First-principles data

Calculations on a surface Ga atom (bonded to 4 O; 1.6 Å below the adsorbate-free surface's top heavy atom) beside the adsorbed product of the step O-ZnEt* + H2O → O-Zn(OH)* + C2H6 (earlier: ZnEt2 binds at O-H and loses Et as C2H6) on non-crystalline InGaZnO<sub>4</sub> carrying 6.9 OH per nm² of surface (surface concentration Γ = 0.86 nm⁻²) with r2SCAN+rVV10 (remark: one small patch, and a learned potential made the glass; the surface is metastable, as it has a lower form; the product may have lower forms) yield a shortest Ga–O bond length of 1.81 Å and a d<sub>max</sub>(Ga–O) of 1.89 Å.
With RPBE//r2SCAN+rVV10, we obtain for the reaction O-SiMe3* + SiH(NMe2)3 → O-SiH(NMe2)2* + SiMe3(NMe2) (inhibitor's displacement; following O-H* + SiMe3(NMe2) → O-SiMe3* + HNMe2; the grafted Si is bonded to one O of the surface) on SiO<sub>2</sub>(101) surface (α-cristobalite) bearing 4.9 OH/nm² as single silanols (lateral cell area of 1.63 nm²) (remark: not checked against measurements; a higher saddle may lie on the way) an activation energy with respect to the adsorbed reactant of 3.42 eV, a TS energy vs. separated reactants of 3.88 eV, a reverse activation barrier measured from the adsorbed final state of 3.39 eV and an E<sub>a</sub>,overall incl. desorption (largest energy increase from any state to a later one) of 3.88 eV.